r2SCAN meta-GGA gives an ultrathin sheet of SnPbSe2 (remark: doubtful) an ionization energy of 5.7 eV. GGA-PBEsol predicts that rhombohedral Cd7STe6 (space group R3m) has an electron effective mass of 0.06 electron masses. GGA-PBEsol predicts that CdS (space group I-4m2) (on the lattice of MnS) has a hole mass (harmonic mean over directions) of 0.301 m_e, an elastic constant C11 of 164.2 GPa, an elastic constant C12 of 192.1 GPa, an elastic constant C13 of 179.7 GPa, an elastic constant C33 of 151.8 GPa and an elastic constant C44 of -9.00 GPa. Experiment gives unstrained CdS (wurtzite, zincblende) a hole mass of 0.8 m_e (300 K). GGA-PBEsol predicts that monoclinic Ru4Ir3RhCo2 (space group C2) has a magnetic moment of 0.1 μB per atom. MACE-MPA-0 (machine-learned potential) predicts that monoclinic Ca4Au2S (space group P21/m) (remark: without LO-TO splitting) has a highest zone-center phonon of 293 cm⁻¹. GGA-PBEsol gives rhombohedral Fe4CoAl2 (space group R-3m) (P = 4 GPa) a lattice constant a of 3.934 Å, a lattice constant c of 17.18 Å, a density of 7.273 g/cm³, a mean distance to the nearest neighbour of 2.376 Å, a shortest distance from Al to its first shell of neighbours of 2.418 Å and a longest distance from Al to its first shell of neighbours of 2.811 Å. HSE06 hybrid DFT gives In2Ga3P5 (space group Cm) (-1.2% uniaxial strain along [010]) (remark: doubtful: the k-mesh, or the interpolation on it, may be too coarse) a calculated band gap of 2.0 eV. Experiment gives Ga0.6In0.4P (alloy, F-43m) an optical gap of 1.85 eV (approximate, 3.5-4 nm film made by ion implantation on GaP(111), optical absorption). r2SCAN meta-GGA predicts that monoclinic NiWSe4 (space group P2/c) (uniaxial strain ∥ [100]: +1.5%, transverse dimensions constant) has a density of states within about 0.4 eV of the Fermi level of 0.631 states/eV per atom, an energy relative to the unstrained cell of 1.849 meV/atom and a uniaxial stress, positive in tension of 2.029 GPa.